DFT results

Within optB88-vdW//rev-vdW-DF2, the reaction Ru(cymene)(tmm)* → Ru(CH2C(CH)CH2)(cymene)* + H* on Ru(0001) precovered with 3.8 NH per nm² (1.59 nm² cell, cymene: p-cymene, tmm: trimethylenemethane) (remark: the same calculation in rev-vdW-DF2 missed its lab check on clean surfaces' barriers) is found to have an activation barrier from the adsorbed reactant of 0.49 eV.